Calculated properties

Sc$_{5}$Ir$_{4}$Ga in #123, neutral Sc-on-Ir antisite (site 1 of 2), 40-atom cell, from the pure elements
functional: PET-OMat-S+D3(BJ) (machine-learned potential)
formation energy: 2.50 eV

CoPSe (cobalt phosphoselenide) in #198, neutral Co-on-P antisite, 48-atom cell, from the pure elements
functional: DFT-r2SCAN
formation energy: 3.18 eV

ZrSn4S4Se6 in P3m1, neutral S vacancy (site 3 of 4), 45-atom cell, from the pure elements
functional: r2SCAN+rVV10
formation energy: 1.75 eV

Ba$_{2}$IrAgC in #123, neutral Ir-on-Ag antisite, 30-atom cell, from the pure elements
functional: DFT (LDA)
formation energy: 1.57 eV